Calculated properties

1. Ti2RhSi2(100) slab (P4/mbm, #127), 9.1 Å thin film: r²SCAN+SOC electron work function 4.17 eV
2. ordered W0.75Mo0.25C, film with its surfaces parallel to the (100) planes, approximately 7 Å in thickness, {11-20}-oriented in the parent hexagonal frame, chromium in place of the outermost molybdenum: HSE06 (remark: doubtful) electron work function 4.70 eV
3. Hf2ZnC(11-20) slab (R-3m, #166), 4.9 Å thin film: HSE06 electron work function 3.53 eV
4. VO(100) slab (P4/nmm, #129), 9.8 Å thin film: LDA electron work function 3.73 eV